We ran HSE06-D3(BJ)//r2SCAN+rVV10 on the reaction N-[C2H6ClSi]* + MoO2Cl2 → N-MoOCl2(O[C2H6ClSi])* at a full inhibitor layer of dichlorodimethylsilane (bound by SiMe2Cl2 + H* → SiC2H6Cl* + HCl; 2.6 per nm²) on amorphous Si3N4 with 4.3 NH2 and 4.3 NH per nm² (1.16 nm² cell) (remark: not checked against measurements; an unconfirmed saddle; its edge-sharing tetrahedra may be unusually reactive; one patch of a glass that a learned potential made; the slab has a lower form) and found that its TS energy relative to separated reactants is 1.52 eV and its surface reaction barrier starting from the adsorbed state is 2.50 eV. We ran rev-vdW-DF2//r2SCAN+rVV10 on the reaction Ru(EtCp)2 → C14H17Ru* + H* (by C-H scission; Ru(EtCp)2 = bis(ethylcyclopentadienyl)ruthenium) at a full inhibitor layer of butanethiol (bound by BuSH + OH* → C4H9S* + H2O; 5.7 per nm²) on (0001) surface of wurtzite CoO bearing 5.7 bridging OH groups per square nanometre, representing cobalt native oxide (1.40 nm² cell) (remark: not checked against measurements; from a constrained structure, not a true saddle; this method nearly closes the oxide's gap) and found that its TS energy relative to separated reactants is 6.33 eV, its surface reaction barrier starting from the adsorbed state is 6.78 eV and its ΔE_TS = E_TS(with inhibitor) − E_TS(without inhibitor), best site on each surface is 6.13 eV. When the reaction Si-O + H2 → Si-H + H-O of one molecule with one Si-O bond in SiO2 in the amorphous state (at one 1.62 Å bond picked for a low transition state, with the attacked Si bonded to 4 O, and the leaving O to 2 Si at an angle of 132° to the bond) is calculated with PBE0-D3(BJ) on r2SCAN+rVV10 geometries (remark: barely checked against measurements; a learned potential made the glass; probably about 0.2 eV too low, to judge by coupled cluster on molecules), the ΔE‡ (relative to the separated gas molecule and glass) is 2.05 eV and the ΔE‡ relative to the molecule's lowest minimum beside the bond is 2.17 eV. We ran r2SCAN+rVV10 on the reaction O-H* + Ru(tmm)(CO)3 → O-Ru(CO)3(tmm·H)* (Ru(tmm)(CO)3 = tricarbonyl(trimethylenemethane)ruthenium) at a full inhibitor layer of (dimethylamino)trimethylsilane (bound by SiMe3(NMe2) + H* → SiC3H9* + C2H7N; 2.5 per nm²) on disordered RuO2 layer on Ru(0001), with 3.8 OH per nm² (a model of ruthenium's native oxide) (1.57 nm² cell) (remark: not checked against measurements; a surface atom is drawn up, over an unknown barrier; from a constrained structure, not a true saddle; one patch of a glass that a learned potential made; the true top may be higher) and found that its TS energy relative to separated reactants is 1.91 eV, its surface reaction barrier starting from the adsorbed state is 2.45 eV and its ΔE_TS = E_TS(with inhibitor) − E_TS(without inhibitor), best site on each surface is 1.99 eV. We ran r2SCAN on r2SCAN+rVV10 geometries on the reaction Si-O + HCl → Si-Cl + H-O of one molecule with one Si-O bond in fluorine-doped silicate glass (SiOF) with 7 at% F (Si36F8O68 supercell) (mean over 3 typical bonds) (remark: barely checked against measurements; the glass is a bond-switching model; probably about 0.2 eV too low, to judge by coupled cluster on molecules; at some sites the attacked bond doesn't fully break) and found that its ΔE‡ (relative to the separated gas molecule and glass) is 1.91 eV and its ΔE‡ relative to the molecule's lowest minimum beside the bond is 1.63 eV. When the reaction O-H* + HfCp2Cl2 → O-Hf(C5H5)2Cl* + HCl (HfCp2Cl2 = dichlorobis(cyclopentadienyl)hafnium) at a full inhibitor layer of (dimethylamino)trimethylsilane (bound by SiMe3(NMe2) + H* → SiC3H9* + C2H7N; 2.5 per nm²) on a-HfO2 with a surface OH coverage of 6.7 per nm² (1.19 nm² cell) is calculated with rev-vdW-DF2//r2SCAN+rVV10 (remark: not checked against measurements; one patch of a glass that a learned potential made), the TS energy relative to separated reactants is 1.29 eV, the surface reaction barrier starting from the adsorbed state is 1.96 eV, the ΔE_TS = E_TS(with inhibitor) − E_TS(without inhibitor), best site on each surface is 1.64 eV and the reaction energy including product desorption, relative to the separated reactants is 1.81 eV. When the reaction MoO2Cl2 → MoO2Cl2* (between the inhibitors) at a full inhibitor layer of 1-hexyne (bound by BuCCH → C6H9* + ½ H2; 5.6 per nm²), less one molecule per cell, on clean (100)-oriented TiN surface (1.78 nm² cell) is calculated with optB88-vdW//r2SCAN+rVV10 (remark: not checked against measurements; the top may be a constrained point on the way into the layer), the TS energy relative to separated reactants is -0.41 eV and the surface reaction barrier starting from the adsorbed state is 0.37 eV. When the reaction Mo(NtBu)2(NMe2)2 → Mo(NtBu)2(NMe2)* + NMe2* (Mo(NtBu)2(NMe2)2 = bis(tert-butylimido)bis(dimethylamido)molybdenum) at a full inhibitor layer of butanethiol (bound by BuSH → C4H9* + S* + ½ H2; 2.7 per nm²) on pristine W(110) (1.48 nm² cell) is calculated with r2SCAN+rVV10 (remark: not checked against measurements; an unconfirmed saddle; the inhibitors move aside, over an unknown barrier), the TS energy relative to separated reactants is 0.90 eV, the surface reaction barrier starting from the adsorbed state is 1.78 eV and the ΔE_TS = E_TS(with inhibitor) − E_TS(without inhibitor), best site on each surface is 6.34 eV. We ran r2SCAN+rVV10 on the reaction O-H* + MoOF4 → O-MoOF3* + HF on hydroxylated monoclinic ZrO2 (-111) surface with a bridging OH density of 4.5 nm⁻² (1.33 nm² cell) (remark: this method missed its lab check on barriers; a lower path may exist) and found that its TS energy relative to separated reactants is -2.27 eV. We ran HSE06-D3(BJ)//r2SCAN+rVV10 on the reaction O-H* + Mo(NtBu)2(NMe2)2 → O-Mo(NtBu)2(NMe2)* + HNMe2 (Mo(NtBu)2(NMe2)2 = bis(tert-butylimido)bis(dimethylamido)molybdenum) at a full inhibitor layer of bis(dimethylamino)dimethylsilane (bound by SiMe2(NMe2)2 + H* → SiC4H12N* + C2H7N; 1.8 per nm²), less one molecule per cell, on a-Al2O3 with a surface OH coverage of 7.2 per nm² (1.11 nm² cell) (remark: not checked against measurements; one patch of a glass that a learned potential made; the slab has a lower form; the top may be a constrained point on the way into the layer) and found that its TS energy relative to separated reactants is -0.72 eV and its ΔE_TS = E_TS(with inhibitor) − E_TS(without inhibitor), best site on each surface is 0.49 eV. When the reaction Si-Si + HF → Si-F + H-Si of one molecule with one Si-Si bond in a-SiOₓ (x = 1.75, Si40O70 model) (at one 2.32 Å bond picked as typical, with the attacked Si bonded to 3 O and 1 Si, and the leaving Si to 2 O and 2 Si at angles of 106°, 106° and 117° to the bond) is calculated with r2SCAN on r2SCAN+rVV10 geometries (remark: barely checked against measurements; the glass is a bond-switching model; other bonds change too; probably about 0.2 eV too low, to judge by coupled cluster on molecules), the ΔE‡ (relative to the separated gas molecule and glass) is 1.95 eV and the ΔE‡ relative to the molecule's lowest minimum beside the bond is 1.87 eV. We ran ωB97M-V//r2SCAN+rVV10 on the reaction O-[C3H9Si]* + HfCl4 → O-HfCl3* + [C3H9Si]Cl at a full inhibitor layer of (dimethylamino)trimethylsilane (bound by SiMe3(NMe2) + H* → SiC3H9* + C2H7N; 3.4 per nm²) on amorphous InGaZnO4 with 6.9 OH per nm² (1.16 nm² cell) (remark: not checked against measurements; one patch of a glass that a learned potential made; the slab has a lower form) and found that its TS energy relative to separated reactants is 1.32 eV, its surface reaction barrier starting from the adsorbed state is 1.75 eV, its energy of the adsorbed products relative to the separated reactants is 1.26 eV and its reaction energy including product desorption, relative to the separated reactants is -0.02 eV. When the reaction O-[C3H9Si]* + Hf(NMe2)4 → O-Hf(NMe2)3* + [C3H9Si]NMe2 (Hf(NMe2)4 = tetrakis(dimethylamido)hafnium) at a full inhibitor layer of (dimethylamino)trimethylsilane (bound by SiMe3(NMe2) + H* → SiC3H9* + C2H7N; 2.7 per nm²), less one molecule per cell, on amorphous WO3 surface bearing 4.1 OH groups per square nanometer, a model of the native oxide on W metal (1.46 nm² cell) is calculated with rev-vdW-DF2//r2SCAN+rVV10 (remark: not checked against measurements; from a constrained structure, not a true saddle; one patch of a glass that a learned potential made; the constraint may raise the top), the TS energy relative to separated reactants is 1.76 eV and the surface reaction barrier starting from the adsorbed state is 2.41 eV. When the reaction SiH2(g) + Cl* → SiH2Cl* (insertion in a surface bond) at a surface Si atom on Cl/Si(110) (1.25 nm² cell) is calculated with HSE06-D3(BJ)//r2SCAN+rVV10 with a ωB97M-V cluster correction (remark: not checked against measurements; a structure isn't fully relaxed; includes the strain of a crowded layer), the transition state energy with respect to the isolated reactants is 0.06 eV. We ran rev-vdW-DF2//r2SCAN+rVV10 on the reaction Ru(EtCp)2 → Ru(EtCp)* + EtCp* (Ru(EtCp)2 = bis(ethylcyclopentadienyl)ruthenium) at a full inhibitor layer of trichloro(propyl)silane (bound by Si(nPr)Cl3 → SiC3H7Cl2* + Cl*; 2.0 per nm²) on pristine Cu(111) (1.48 nm² cell) (remark: not checked against measurements; a surface atom is drawn up, over an unknown barrier; from a constrained structure, not a true saddle; the inhibitors move aside, over an unknown barrier) and found that its TS energy relative to separated reactants is 1.92 eV, its surface reaction barrier starting from the adsorbed state is 2.71 eV and its ΔE_TS = E_TS(with inhibitor) − E_TS(without inhibitor), best site on each surface is 1.82 eV. When the reaction O-[C4H12NSi]* + MoCl5 → O-MoCl4* + [C4H12NSi]Cl* at a full inhibitor layer of bis(dimethylamino)dimethylsilane (bound by SiMe2(NMe2)2 + H* → SiC4H12N* + C2H7N; 2.0 per nm²) on amorphous TiO2 with 4.1 OH per nm² (1.46 nm² cell) is calculated with HSE06-D3(BJ)//r2SCAN+rVV10 (remark: not checked against measurements; one patch of a glass that a learned potential made), the TS energy relative to separated reactants is -0.05 eV and the energy of the adsorbed products relative to the separated reactants is -1.14 eV.